{"formula": "O interstitial at SiO₂/4H-SiC interfaces on the two polar faces", "case": "interface 1, SiO₂ against the Si face ((0001)) of 4H-SiC, 7.2 Å into the 4H-SiC, bonded to 1 C and 2 Si when charged +2, to 4 Si when charged -2", "xc": "r2SCAN", "remark": "one site in one model; shallow levels aren't counted", "trap charge state in equilibrium with EF at Ev of 4H-SiC [e]": 0.00, "q at EF = E_CBM (4H-SiC) [e]": -2}